Calculated properties

HSE06 run on interstitial H near the interface in model 2 of a-SiO₂ on a-InGaZnO₄, 0.8 Å from interface 2 in a-InGaZnO₄, bonded to 1 O for q = +1 and to 1 Ga + 1 In for q = -1 (remark: one site in one model; one charge is only metastable; the glass itself may hold the carrier; its depth differs with its charge; this method missed its lab check) finished: (+1/-1) charge transition level above the a-InGaZnO₄ VBM = 3.51 eV, (+1/-1) charge transition level below the CBM of amorphous InGaZnO₄ = -0.89 eV, (+1/-1) charge transition level above the a-SiO₂ VBM = 4.24 eV, (+1/-1) charge transition level below the CBM of amorphous SiO₂ = 3.23 eV